Calculations on a NiPdTe(1 0 0) slab (Pnma) (terminated by Te over Ni) with r2SCAN meta-GGA yield a surface energy per unit area of 0.81 J/m^2. With r2SCAN meta-GGA, we obtain for the (100) surface of Ca19Ag8N7 (Fm-3m) (ending in Ag4N over 5 Ca) a surface energy per unit area of 0.56 J/m^2.